{"formula": "a-InGaZnO (In:Ga:Zn = 2:3:1)", "case": "Ga atom (bonded to 4 O; 3.53 Å from the defect) at an O vacancy (charge 0; the missing O was bonded to 3 In and 1 Ga; nearest metals In at 1.7 Å, In at 2.3 Å, Ga at 2.5 Å, Ga at 2.8 Å and In at 2.8 Å)", "xc": "r2SCAN", "remark": "not checked against measurements; a learned potential made the glass; with the core hole its sign may differ", "initial-state Ga 1s binding-energy shift (relative to its element's mean in the defect-free film) [eV]": 0.51, "initial-state Ga 1s binding-energy shift (relative to the same atom without the defect) [eV]": 0.12}
{"formula": "beta-Ga2O3", "sg": "C2/m", "case": "Fe on Ga's site next to Si on Ga's site, charge +1, spin 5/2, on the Ga site with 4 O at a mean 1.84 Å and the Ga site with 6 O at a mean 2.00 Å, about Cs symmetry, nucleus: Fe with 6 O at 1.95 to 2.12 Å, part of the defect and with the most spin", "xc": "PBEsol on HSE06 geometries", "net spin on the atom (in its Voronoi cell) [electrons]": 4.060}